Computed values

Calculations on orthorhombic Al1 Ga1 In3 P5 (space group C2221) with HSE06 yield an avg. distance from Al to its 4 NNs of 2.400 Å.